First-principles data

r2SCAN on r2SCAN+rVV10 geometries gives a C atom (bonded to 2 H, C and Zn) of intact adsorbed ZnEt2 on clean (1̄11) face of HfO₂ in the monoclinic phase (coverage 0.76 × 10¹⁴ cm⁻²) a Bader effective charge of carbon in the ground state of -0.31 e, a Bader charge on core-ionised C, counting the hole's positive charge of -1.15 e and a number of electrons gained by the adsorbate on core-hole formation from Bader analysis, which overestimates the charge transfer of 0.18. r2SCAN on r2SCAN+rVV10 geometries gives a C atom (in a molecule with no bond to the surface; bonded to 2 H and 2 C; one of 2 alike) of intact adsorbed BuNH2 on a-SiO₂ (4.1 OH/nm²) (coverage 0.69 × 10¹⁴ cm⁻²) (remark: one small patch, and a learned potential made the glass; the surface is metastable, as it has a lower form) a Bader effective charge of carbon in the ground state of 0.02 e, a Bader charge on core-ionised C, counting the hole's positive charge of -1.05 e, a number of electrons gained by the adsorbate on core-hole formation from Bader analysis, which overestimates the charge transfer of 0.07 and a difference between the highest and lowest initial-state C 1s shifts of like atoms of 0.22 eV. r2SCAN on r2SCAN+rVV10 geometries gives a C atom (in C6H5S; bonded to H and 2 C, and to Ru of the surface; C-C 1.41 to 1.44 Å, C-surface Ru 2.36 Å) of reacted PhSH (split into C6H5S (on O and Ru) and H (on Ru)) on Ru(0001)-(2×2) with 0.25 ML of O in hcp sites (coverage 0.99 × 10¹⁴ cm⁻²) (remark: other products may be lower) a Bader effective charge of carbon in the ground state of -0.21 e, a Bader charge on core-ionised C, counting the hole's positive charge of -1.23 e and a number of electrons gained by the adsorbate on core-hole formation from Bader analysis, which overestimates the charge transfer of 0.86. r2SCAN on r2SCAN+rVV10 geometries gives a C atom (in C2H6N; bonded to 3 H and N; one of 2 alike) of the adsorbed product of the step SiMe3(NMe2) → SiMe3* + NMe2* on adsorbate-free Al (111) facet (coverage 0.91 × 10¹⁴ cm⁻²) (remark: the product may have lower forms) a Bader effective charge of carbon in the ground state of 0.34 e, a Bader charge on core-ionised C, counting the hole's positive charge of -0.77 e and a number of electrons gained by the adsorbate on core-hole formation from Bader analysis, which overestimates the charge transfer of 0.44. r2SCAN on r2SCAN+rVV10 geometries predicts that a C atom (in C5H3F6O2; bonded to H, O and 2 C) of reacted hexafluoroacetylacetone (enol) (turned into C5H3F6O2 (with H from the slab, on Si)) on Si(111) with a full monolayer of H, one bound to each top Si atom (coverage 0.87 × 10¹⁴ cm⁻²) (remark: other products may be lower) has a Bader effective charge of carbon in the ground state of 0.54 e, a Bader charge on core-ionised C, counting the hole's positive charge of -0.55 e and a number of electrons gained by the adsorbate on core-hole formation from Bader analysis, which overestimates the charge transfer of 0.16. r2SCAN on r2SCAN+rVV10 geometries predicts that a C atom (in C8H12Pt; bonded to H and 2 C, and to Ru of the surface; C-C 1.46 to 1.47 Å, C-surface Ru 2.33 Å) of reacted Pt(MeCp)Me3 (split into C8H12Pt (on Al and Ru), CH3 (on Al and Ru) and H (on Ru)) on clean RuAl(110) (coverage 1.00 × 10¹⁴ cm⁻²) (remark: other products may be lower) has a Bader effective charge of carbon in the ground state of -0.12 e, a Bader charge on core-ionised C, counting the hole's positive charge of -1.17 e and a number of electrons gained by the adsorbate on core-hole formation from Bader analysis, which overestimates the charge transfer of 0.86. r2SCAN on r2SCAN+rVV10 geometries gives a C atom (bonded to 3 H and N; C-N 1.45 Å) of intact adsorbed HfCp(NMe2)3 on 0.5 ML O(3-fold hollow)/Mo(110)-(2×1) (coverage 0.89 × 10¹⁴ cm⁻²) (remark: at best metastable, as a reacted form is lower) a Bader effective charge of carbon in the ground state of 0.42 e. r2SCAN on r2SCAN+rVV10 geometries gives a C atom (bonded to H, N and 2 C; one of 2 alike) of intact adsorbed SiH3(NiPr2) on pristine (010) facet of Pnma NiSi (smallest lattice constant b) (coverage 0.89 × 10¹⁴ cm⁻²) (remark: the thin slab distorts; the surface is metastable, as it has a lower form) a Bader effective charge of carbon in the ground state of 0.30 e, a Bader charge on core-ionised C, counting the hole's positive charge of -0.74 e, a number of electrons gained by the adsorbate on core-hole formation from Bader analysis, which overestimates the charge transfer of 0.46 and a difference between the highest and lowest initial-state C 1s shifts of like atoms of 0.07 eV. r2SCAN on r2SCAN+rVV10 geometries gives a C atom (in C10H10Hf; bonded to H and 2 C, and to 2 W of the surface; one of 2 alike) of reacted HfCp2Me2 (split into C10H10Hf (on W) and 2 × CH3 (on W)) on bare W(110) (coverage 0.88 per nm²) (remark: other products may be lower) a Bader effective charge of carbon in the ground state of -0.36 e, a Bader charge on core-ionised C, counting the hole's positive charge of -1.18 e and a number of electrons gained by the adsorbate on core-hole formation from Bader analysis, which overestimates the charge transfer of 0.85. r2SCAN on r2SCAN+rVV10 geometries gives a C atom (bonded to 3 H and Si; one of 3 alike) of intact adsorbed SiHMe3 on bare, unpassivated (0001) surface of the α polymorph of Al₂O₃ (coverage 0.73 × 10¹⁴ cm⁻²) (remark: at best metastable, as a reacted form is lower) a Bader effective charge of carbon in the ground state of -0.82 e, a Bader charge on core-ionised C, counting the hole's positive charge of -1.45 e, a number of electrons gained by the adsorbate on core-hole formation from Bader analysis, which overestimates the charge transfer of 0.07 and a difference between the highest and lowest initial-state C 1s shifts of like atoms of 0.31 eV. r2SCAN predicts that the (O_{C}–v_{C}) defect complex in 4H-CSi (polytype 4H, defect charge +2, on two C sites with C–Si distances of 1.89 Å (×4) and 1.88–1.90 Å (×4), respectively) (remark: the vacancy's electrons may be shared out unevenly) has an atoms-in-molecules (AIM) charge of one carbon atom 3.5 Å from the defect's center of -2.67 e, an atoms-in-molecules (AIM) charge of one silicon atom 3.5 Å from the defect's center of 2.12 e, an atoms-in-molecules (AIM) charge of one carbon atom 3.8 Å from the defect's center of -2.74 e, an avg. Bader charge (2 C sites, 4.1 Å from defect center) of -2.69 e, an avg. Bader charge (2 C sites, 4.3 Å from defect center) of -2.73 e and an atoms-in-molecules (AIM) charge of one carbon atom 4.7 Å from the defect's center of -2.68 e. r2SCAN on r2SCAN+rVV10 geometries gives a C atom (in CH3; bonded to 3 H, and to Si of the surface; one of 2 alike) of reacted InMe3 (split into CH3In (on Ge) and 2 × CH3 (on Si)) on Si₀.₅Ge₀.₅(100)-(2×1) with the dangling bond of every dimer atom saturated by one H (coverage 0.82 × 10¹⁴ cm⁻²) (remark: one random arrangement of the alloy; other products may be lower) a Bader effective charge of carbon in the ground state of -0.68 e, a Bader charge on core-ionised C, counting the hole's positive charge of -1.40 e and a number of electrons gained by the adsorbate on core-hole formation from Bader analysis, which overestimates the charge transfer of 0.33. r2SCAN on r2SCAN+rVV10 geometries gives a C atom (in CH3In; bonded to 3 H and In) of reacted InMe3 (split into CH3In (on Cu) and 2 × CH3 (on Cu)) on adsorbate-free Cu (111) facet (coverage 1.14 × 10¹⁴ cm⁻²) (remark: other products may be lower) a Bader effective charge of carbon in the ground state of -0.34 e. r2SCAN on r2SCAN+rVV10 geometries gives a C atom (in C2H5O; bonded to 3 H and C) of reacted EtOH (split into C2H5O (on Zn) and H (on O)) on hydroxylated w-ZnO(0001) with a bridging OH coverage of 5.6 nm⁻² (coverage 0.92 × 10¹⁴ cm⁻²) (remark: the slab has an unscreened polarization field; other products may be lower) a Bader effective charge of carbon in the ground state of -0.01 e, a Bader charge on core-ionised C, counting the hole's positive charge of -1.11 e and a number of electrons gained by the adsorbate on core-hole formation from Bader analysis, which overestimates the charge transfer of 0.13. r2SCAN on r2SCAN+rVV10 geometries gives a C atom (bonded to O and Co) of intact adsorbed CoCp(CO)2 on bare a-InGaZnO₄ (coverage 0.86 × 10¹⁴ cm⁻²) (remark: one small patch, and a learned potential made the glass; a bond of the surface opens; less sure, as electrons probably drifted into a level that the hole pulls down) a Bader charge on core-ionised C, counting the hole's positive charge of 0.40 e and a number of electrons gained by the adsorbate on core-hole formation from Bader analysis, which overestimates the charge transfer of 0.30. r2SCAN on r2SCAN+rVV10 geometries gives a C atom (bonded to 4 C) of intact adsorbed dicobalt hexacarbonyl tert-butylacetylene on (111) surface of iridium with 25% of its fcc hollows occupied by oxygen in a 2×2 superstructure (coverage 0.98 × 10¹⁴ cm⁻²) (remark: at best metastable, as a reacted form is lower) a Bader effective charge of carbon in the ground state of 0.12 e, a Bader charge on core-ionised C, counting the hole's positive charge of -0.97 e and a number of electrons gained by the adsorbate on core-hole formation from Bader analysis, which overestimates the charge transfer of 0.61.